Computed values

r2SCAN+U predicts that orthorhombic MnFeO(BO3) (Pnma) has an electron effective mass m_e* along the b direction of 2.6 m_0, a m_e*[100] of 29 m_0 and a m_e*[001] of 35 m_0. r2SCAN+rVV10 predicts that K2GeOS2 (C2/m) has an electron effective mass at 7° from the a axis of 0.37 m_0, an electron effective mass along a direction 7° from the reciprocal axis c* of 0.43 m_0 and an electron effective mass m_e* along the b direction of 0.63 m_0. r2SCAN predicts that KTlSnF6 (P-31c) has an electron eff. mass (ab plane) of 1.0 m_0 and a m_e*[001] of 0.56 m_0. r2SCAN predicts that monoclinic Sr2CaMoO6 (C2/m) has an electron effective mass m_e* along the b direction of 0.78 m_0, a m_e* (7° from [001]) of 1.0 m_0 and a m_e* at 7° from the (100) plane normal of 3.5 m_0.